{"formula": "H2O2 adsorbed on bare monoclinic HfO2(-111)", "case": "coverage 0.76 per nm², intact", "xc": "RPBE-D3//r2SCAN+rVV10", "remark": "at best metastable, as a reacted form is lower in r2SCAN+rVV10", "adsorption energy (negative if bound) [eV]": -1.16}